Calculated properties

trigonal HgZn2S2Se (P3m1, trigonal) by PBEsol -> volume per atom 22.3 A^3/atom
trigonal MoVS2Te2 (P3m1, trigonal) by r²SCAN+D3(BJ) -> net magnetic moment μ 0.15 μ_B/atom